{"formula": "bare RuAl(110)", "case": "surface Ru atom (bonded to 6 Al and 4 Ru, and to C and Ga of the adsorbate; 0.2 Å above the adsorbate-free surface's top heavy atom) beside intact adsorbed GaEt3, coverage 1.00 per nm²", "xc": "r2SCAN ΔSCF on r2SCAN+rVV10 geometries", "remark": "its lab check passed, but had no case like this; partly dissociated, with a bond stretched by over 18%; its calibration, in a metal, may not carry over; at best metastable, as a reacted form is lower", "E_B(Ru 3d5/2) (E_F = 0, calibrated to one experimental line) [eV]": 278.93}
{"formula": "clean Ru(0001) surface", "case": "surface Ru atom (bonded to H and 9 Ru, and to C of the adsorbate; 0.1 Å above the adsorbate-free surface's top heavy atom; one of 3 alike) beside reacted Ru(EtCp)2 (split into C14H16Ru (on Ru) and 2 × H (on Ru)), θ = 0.99 nm⁻²", "xc": "r2SCAN ΔSCF on r2SCAN+rVV10 geometries", "remark": "its lab check passed, but had no case like this; other products may be lower", "E_B(Ru 3d5/2) (E_F = 0, calibrated to one experimental line) [eV]": 279.81, "Ru 3d5/2 chemical shift referenced to the substrate's own Ru 3d5/2 line [eV]": -0.18, "Ru 3d5/2 core-level shift excluding final-state screening, relative to the same line of the substrate [eV]": -0.17, "final-state contribution to the Ru 3d5/2 core-level shift relative to the substrate peak [eV]": -0.01}